Calculated properties

1. tetragonal Mg1 Pt2 Sr1 Zn1 (I-4m2), neutral Zn-on-Pt antisite, 25-atom host supercell, chemical potentials taken from the elemental phases: r²SCAN+SOC (remark: doubtful: it includes the strain energy of another functional's geometry) defect formation energy 1.38 eV